Cu2CdSiTe2S2 in Fmm2 was studied in LDA (remark: doubtful: it includes the strain energy of another functional's geometry), where its ΔH_mix relative to Cu₂CdSiS₄ (I4̄2m) and Cu₂CdSiTe₄ (I4̄2m) equals 57.39 meV/atom.